DFT results

formula	case	theory	remark	result
Co(acac)3 adsorbed on Co/Si-terminated CoSi(100) precovered with 15.4 Si per nm²	1.56 nm² cell, acac: acetylacetonate	rev-vdW-DF2	the surface itself rearranges; the layer is metastable	nearest surface Si distance from adsorbate Co 2.86 angstrom; nearest surface Si distance from adsorbate C 1.97 angstrom; nearest surface Si distance from adsorbate O 1.82 angstrom; length of the longest C-C bond within the adsorbed species 1.53 angstrom; longest Co–O bond in the adsorbed species 2.16 angstrom; longest C–O bond in the adsorbed species 1.46 angstrom
Co(CH$_3$NC(CH$_2$)NCH$_3$) adsorbed on Si-terminated CoSi$_2$(111)	-	rev-vdW-DF2	-	nearest surface Si distance from adsorbate Co 2.22 angstrom; shortest cobalt-cobalt bond from adsorbate to surface 2.50 angstrom; nearest surface Si distance from adsorbate N 1.84 angstrom; nearest surface Co distance from adsorbate N 2.13 angstrom; d_C–C of the adsorbed species 1.34 angstrom; longest C–N bond in the adsorbed species 1.49 angstrom